{"compound": "Zr2AlSb3", "space_group": "P-4m2", "method": "HSE06 with spin-orbit coupling", "calculated E_g [eV]": 0.0}